We ran transition-state theory on r²SCAN+rVV10 on the reaction MoCl5 → MoCl4* + Cl* at a full inhibitor layer of pyridine (bound by pyridine → C5H4N* + ½ H2; 4.5 per nm²) on bare TiN(100) (1.78 nm² cell, gas at 10 Pa) (remark: not checked against measurements; each molecule is taken to wait as the bound ion; from a constrained structure, not a true saddle; its electronic state is in doubt; the adsorbed precursor is ionized, so this holds only at about one per cell; the top may be a constrained point on the way into the layer; with estimated vibrations) and found that its kB T² d ln k/dT for the reaction from the adsorbed state at 400 °C is 0.54 eV and its log10(ν / s⁻¹) of the reaction out of the adsorbed state at 400 °C is 10.8. When MoO2Cl2 adsorbed on bare β-Mo2N(001) (1.44 nm² cell) is calculated with r²SCAN+rVV10 (remark: r2SCAN+rVV10's magnetism here may be an artefact; the slab has a lower form), the d(O_ads–Mo_surf), shortest is 1.97 Å, the d(Cl_ads–Mo_surf), shortest is 2.47 Å, the maximum Mo-Cl bond elongation upon adsorption is 12 % and the Bader net charge of the adsorbate is -1.68 e. When the reaction [C4H9S]* + AlMe2(OiPr) → Me* + [C4H9S]AlMe(OiPr) (AlMe2(OiPr) = isopropoxodimethylaluminium) at a full inhibitor layer of butanethiol (bound by BuSH → C4H9S* + ½ H2; 6.1 per nm²) on clean W(110) (1.48 nm² cell) is calculated with rev-vdW-DF2//r²SCAN+rVV10 (remark: not checked against measurements; an inhibitor lifts off the surface, over an unknown barrier; from a constrained structure, not a true saddle), the energy of the transition state with respect to the separated reactants is 3.32 eV and the reaction barrier from the adsorbed state is 3.65 eV. When (1-ethyl-1,4-cyclohexadiene)(ethylbenzene)ruthenium adsorbed on amorphous SiO2 with 4.1 F per nm² (1.45 nm² cell) is calculated with r²SCAN+rVV10 (remark: crowded by its periodic images; one patch of a glass that a learned potential made; the slab has a lower form), the adsorption-induced change in cell dipole moment, positive with the positive end outward is -0.09 e Å, the ZPVE contribution to the adsorption energy is 0.02 eV and the harmonic entropy change of adsorption, ΔS_ads(250 °C, 1 bar) is -197 J/(mol K). When tricarbonyl(trimethylenemethane)ruthenium adsorbed on a full inhibitor layer of butanethiol (bound by BuSH + F* → C4H9S* + HF; 4.2 per nm²), less one molecule per cell, on a-HfO₂ (F coverage: 6.7 nm⁻²) (1.19 nm² cell) is calculated with ωB97M-V//r²SCAN+rVV10 (remark: not checked against measurements; one patch of a glass that a learned potential made; the slab has a lower form), the adsorption energy of the intact molecule, negative when bound is -0.85 eV. We ran transition-state theory on r²SCAN+rVV10 on the reaction RuCpEt(CO)2 → Ru(C5H5)Et(CO)* + CO* (RuCpEt(CO)2 = dicarbonyl(cyclopentadienyl)(ethyl)ruthenium) at a full inhibitor layer of acetylacetone (enol) (bound by Hacac → C5H7O2* + ½ H2; 2.5 per nm²), less one molecule per cell, on clean Ru(0001) (1.57 nm² cell, gas at 10 Pa) (remark: not checked against measurements; from a constrained structure, not a true saddle; the product can fall back, so it assumes a further step that takes 1 s; the top may be a constrained point on the way into the layer; with estimated vibrations) and found that its log10(r_net / s⁻¹) per site at 150 °C, competing reactions neglected is 2.1 and its log10(r_net / s⁻¹) per site at 250 °C, competing reactions neglected is 1.1. When the reaction MoH(MeCp)(CO)(NO)* + H2 → MoH2(CO)(NO)* + MeCpH on Si(100)-(2×1), with one H on each dimer atom, carrying the product of Mo(MeCp)(CO)2(NO) → Mo(MeCp)(CO)(NO)* + CO (1.18 nm² cell, gas at 10 Pa) is calculated with transition-state theory on ωB97M-V//r²SCAN+rVV10 (remark: not checked against measurements; other bonds change too), the Ea for desorption of the gaseous product (Arrhenius, 250 °C) is 1.69 eV and the log10 of the rate coefficient for desorption of the gaseous product in s⁻¹ at 250 °C is 1.8. We ran HSE06-D3(BJ)//r²SCAN+rVV10 on the reaction O-H* + Ru(EtCp)(dmpd) → O-Ru(EtCp)* + Hdmpd (Ru(EtCp)(dmpd) = (2,4-dimethylpentadienyl)(ethylcyclopentadienyl)ruthenium) on amorphous MoO3 with 4.1 OH per nm² (a model of molybdenum's native oxide) (1.46 nm² cell) (remark: r2SCAN+rVV10 missed its lab check on barriers; from a constrained structure, not a true saddle; one patch of a glass that a learned potential made) and found that its energy of the transition state with respect to the separated reactants is -0.06 eV. When the reaction MoOCl3* + H2 → MoHCl3(OH)* on (0001) face of AlN with NH₂ on three quarters of the surface aluminum atoms and NH₃ on the remainder, after MoOCl₄ converts one N-H* site to N-MoOCl₃* with loss of HCl (1.00 nm² cell, gas at 10 Pa) is calculated with transition-state theory on ωB97M-V//r²SCAN+rVV10 (remark: not checked against measurements; the polar slab has an unscreened field; the precursor's own reaction is doubtful; the product can fall back, so it assumes a further step that takes 1 s; with estimated vibrations), the log10(r_net / s⁻¹) per site at 150 °C, competing reactions neglected is -22.0, the log10(r_net / s⁻¹) per site at 250 °C, competing reactions neglected is -17.2, the log10(r_net / s⁻¹) per site at 350 °C, competing reactions neglected is -14.2 and the log10(r_net / s⁻¹) per site at 450 °C, competing reactions neglected is -13.4. When the reaction MoCl5 → MoCl4* + Cl* on Co(0001) surface with a full monolayer of hydrogen adsorbed at fcc sites (0.84 nm² cell) is calculated with RPBE//r²SCAN+rVV10 (remark: r2SCAN+rVV10 missed its lab check on barriers; a structure isn't fully relaxed; the adsorbed molecule has a nearly broken bond; the saddle may be that of another motion), the reaction barrier from the adsorbed state is 0.24 eV. When the reaction [C6H5O]* + Ru(EtCp)2 → EtCp* + [C6H5O]Ru(EtCp) (Ru(EtCp)2 = bis(ethylcyclopentadienyl)ruthenium) at a full inhibitor layer of phenol (bound by phenol → C6H5O* + H*; 1.7 per nm²) on a-Si₃N₄ surface bearing 4.3 NH₂ groups and 4.3 NH groups per nm² (1.16 nm² cell, gas at 10 Pa) is calculated with transition-state theory on HSE06-D3(BJ)//r²SCAN+rVV10 (remark: not checked against measurements; from a constrained structure, not a true saddle; its edge-sharing tetrahedra may be unusually reactive; one patch of a glass that a learned potential made; the final products' energy is unknown; the slab has a lower form; with estimated vibrations), the log10(r_net / s⁻¹) per site at 150 °C, competing reactions neglected is -58.2, the log10(r_net / s⁻¹) per site at 250 °C, competing reactions neglected is -47.4 and the log10(r_net / s⁻¹) per site at 350 °C, competing reactions neglected is -40.0. When the reaction MoOCl4 → MoOCl3* + Cl* on amorphous InGaZnO4 with 6.9 OH per nm² (1.16 nm² cell) is calculated with r²SCAN+rVV10 (remark: one patch of a glass that a learned potential made; other bonds change too; the slab has a lower form), the length of the new Mo-O bond in the product is 1.71 Å and the length of the new Cl-Ga bond in the product is 2.71 Å.